As1 Ga3 In1 Sb3 in P63mc was studied in r2SCAN+rVV10, where its B0 equals 56 GPa.

Si23 Sn1 in P3m1 was studied in r2SCAN, where its B0 equals 93 GPa.

Within r2SCAN, Al1 Cd2 Li1 P4 Si1 in C2 is found to have a B0 of 76 GPa.

Within r2SCAN, cubic perovskite RbMgF3 in Pm-3m is found to have a B0 of 76 GPa.

Within r2SCAN, Hf2 Si1 V3 in P63/mmc is found to have a B0 of 129 GPa.

Within r2SCAN, Ga1 O3 Sc1 in C2/m is found to have a B0 of 161 GPa.

Ba2SiS3F2 in Pnma was studied in r2SCAN+rVV10, where its B0 equals 50 GPa.

Within r2SCAN+rVV10, Sc11Te16 in C2/m is found to have a B0 of 39 GPa.